[RPBE] W self-diffusion along the Σ5 (001) twist grain boundary in bcc W (remark: the same calculation in r2SCAN missed its lab check): energy of formation of a W vacancy = 1.75 eV, W self-interstitial atom formation energy = 1.74 eV